Simulation summary

According to r²SCAN, monoclinic TlScF₄ (C2/c) has a volume per atom of 16 Å3/atom.
According to r²SCAN, tetragonal Fe₂CoGe (P4/mmm) has an elastic constant C11 of 181 GPa, an elastic constant C12 of 124 GPa, an elastic constant C13 of 116 GPa, an elastic constant C33 of 246 GPa, an elastic constant C44 of 91.6 GPa and an elastic constant C66 of 123 GPa.
At the r2SCAN+rVV10 level, monoclinic TlBaVS₄ (P2₁/m) shows a hole eff. mass (b direction) of 0.54 m0, a hole band mass in a direction inclined at 20° to [100] of 3.4 m0 and an effective hole mass along a direction tilted 20° from the normal to the a–b plane of 7.7 m0.
According to r2SCAN+rVV10, monoclinic Rb₃HgNp₃S₈ (C2/m) has a computed band gap with SOC of 0.00 eV.
According to r²SCAN, hexagonal TiMn₆Sn₆ (P6/mmm) has a number of 5p electrons per tin atom in filled states of 3.0 and an occupied Sn 5p band centre relative to EF of -3.32 eV.
At the r2SCAN+U level, Ba3Mo2O8 (C2) shows a number of 5p electrons per barium atom in filled states of 5.9, a DOS-weighted average of E − E_VBM over occupied Ba 5p states of -12.88 eV, a number of 4d electrons per molybdenum atom in filled states of 3.6, a DOS-weighted average of E − E_VBM over occupied Mo 4d states of -5.42 eV, a number of 2p electrons per oxygen atom in filled states of 4.9 and a DOS-weighted average of E − E_VBM over occupied O 2p states of -4.30 eV.
According to r²SCAN, tetragonal ZrCrIn₅ (P4/mmm) has an unsigned quadrupole coupling constant (QCC) of Cr of 1.14 MHz and a max. NQR freq. (Cr) of 0.568 MHz.
At the r²SCAN level, orthorhombic HfAlB₄ (Immm) shows a volume per atom of 9 Å3/atom.
According to r²SCAN, orthorhombic SrAu₂Al₄ (Pnma) has a volume per atom of 20 Å3/atom.
According to r2SCAN+rVV10, orthorhombic RbHPo (Amm2) has a perceptual lightness L* of 70, a color coordinate a* of -1, a b* of 2 and a metric chroma C*ab of 2.
At the r2SCAN+rVV10 level, triclinic Li₂SrNpBr₈ (P1̄) shows a heat of formation of -1.8 eV/atom.
At the r2SCAN+rVV10 level, orthorhombic AuInCrTe₃ (Cmcm) shows a Cr-site μ_spin magnitude (incl. SOC) of 3.28 μB.